First-principles data

crystal, space group, method, lightness (L*), color coordinate a*, "CIELAB b* (+ yellow, − blue)", C*ab
Sc₄TaRu₅, P4/mmm, r2SCAN, 74, 4, 0.00, 4
Ca₂LaGeN, P4/mmm, r2SCAN, 66, 0.00, -4, 4
CaLaCu2, Amm2, r2SCAN, 78, 0.00, 6, 6
ordered Hf₀.₅Zr₀.₅Cu, P4/mmm, r2SCAN, 75, 0.00, 6, 6
Gd2Zn6Ge3, P-62m, r2SCAN, 82, -2, -1, 2
CaPt2AlSi, I-4m2, r2SCAN, 87, -1, 12, 12
Ni₈BAs₂, C2/m, r2SCAN, 77, 0.00, 4, 4
Sc8Ge3PS4, R-3m, r2SCAN, 71, 0.00, 5, 5
Hf₂AlB₆, P6/mmm, r2SCAN, 74, -1, 5, 5
CaNi₄Ga₂, P4₂/mnm, r2SCAN, 82, 0.00, 7, 7
HfPd₃Zn₂, P3̄m1, r2SCAN, 73, 11, 10, 15
LaPdAu₄, P6̄m2, r2SCAN, 77, 1, 2, 2